DFT results

r²SCAN+rVV10 run on perovskite cell of 8 SrTiO₃ units with co-substitution of 1 Sr by La and 1 O by N, lowest arrangement found, stress-free, space group P1, pseudocubic axes a ≤ b ≤ c (remark: not checked against measurements; functionals disagree on whether it's polar; the cell is polar, so this may be a frozen ferroelectric's response; omits the quantum motion that keeps real SrTiO3 non-polar; includes local shifts around the defects) finished: ionic polarization P_ion (nominal charges) = 7.1 μC cm⁻²